Computed values

## Nb3Ni2Pt3 (Immm)
r²SCAN results
width of hyperbolic range: 0.00 eV
mean interband ε2 from 800 to 2500 nm: 49

## ErFe4Al9Si6 (P42/nmc)
r²SCAN results
permittivity at 633 nm (ε1): 21
permittivity at 633 nm (ε2): 28

## CaPtSi (No. 198)
r²SCAN results
energy of formation: -1.07 eV/atom

## RbBi2Br7 (P-1)
r2SCAN+rVV10 results
electron mass (at 13° from [10−1]): 0.89 m_e
electron mass (at 21° from [101]): 1.9 m_e
electron mass (at 14° from the normal to the ac plane): 5.9 m_e